First-principles data

We ran LAK on r²SCAN geometries on a Ga atom (bonded to 4 O at 1.77 to 1.85 Å) in low-density a-InGaZnO$_{4}$ (ρ = 5.24 g/cm³) (defect-free, quenched sample 5) (remark: such values missed their lab check; a learned potential made the glass) and found that its quadrupole coupling C_Q of ⁷¹Ga is -14.6 MHz.